DFT results

When the (021) surface of BaCaH4 (P21/c) is calculated with DFT-r2SCAN, the γ_surf is 0.47 J/m². We ran DFT-r2SCAN on the (101) surface of NbPt (P4/mmm) and found that its γ_surf is 2.27 J/m². We ran r2SCAN+U on the (100) surface of β′-MoO₃ (remark: perhaps lowered by a distortion) and found that its γ_surf is 0.63 J/m². We ran r2SCAN+rVV10 on the (213) surface of Cs3Ag2H4Br4F5 (P-42m) and found that its γ_surf is 0.24 J/m². We ran DFT-r2SCAN on the (001) surface of Sc₁₅Zr₂₁B₄C₃₆ (P4mm) and found that its γ_surf is 1.25 J/m². When the (311) surface of Bi₃SbSe₄S₄ (Cm) is calculated with r2SCAN+rVV10, the γ_surf is 0.46 J/m². When the (110) surface of SrPbS₂ (P4/mmm) is calculated with r2SCAN+rVV10, the γ_surf is 0.47 J/m². When the (011̄5) surface of Ba₂Cu₂Te (R3̄m) is calculated with DFT-PBEsol, the γ_surf is 0.39 J/m².